DFT results

With GW (G₀W₀@r2SCAN), we obtain for elemental sulfur (R3̄, No. 148) a theoretical band gap of 3.49 eV. In experiments on S (native sulfur, Fddd), the band gap is 2.6 eV (approximate).